{"compound": "Pb₂Ge₃HgTe₆", "space_group": "C2/m", "method": "r2SCAN meta-GGA", "mass per unit volume [g cm⁻³]": 7.458, "mean nearest-neighbour distance [Å]": 3.007, "a [Å]": 19.38, "lattice parameter b [Å]": 4.362, "cell parameter along the c axis [Å]": 8.671, "β angle of the conventional unit cell [deg]": 103.8}
{"compound": "AgHgSI", "space_group": "Pmma", "system": "+2.4% biaxial strain in the (001) plane, other dimensions held", "method": "GGA-PBEsol", "remark": "doubtful: it relaxed to a cell whose proportions differ from the given one's by over 8%", "hole effective mass (harmonic mean over directions) [m₀]": 1.323, "strain energy [meV per atom]": 6.135, "mean in-plane stress σ∥ (positive = tensile) [GPa]": 1.490}
{"compound": "CsGeSbI6", "space_group": "P312", "method": "TASK", "remark": "doubtful", "electron effective mass m* [m₀]": 3.31}
{"compound": "Co₂Ag", "space_group": "I4/mcm", "method": "GGA-PBEsol", "net magnetization [Bohr magnetons per atom]": 1.16}